Calculated properties

r²SCAN predicts that an Ag dopant on a Mg site in magnesium cadmium oxide MgCd3O4 (space group Amm2, no. 38) (substituted fraction x = 1/4) has a net spin moment of the cell of 1 μB and a largest spin moment on one atom of 0.333 μB.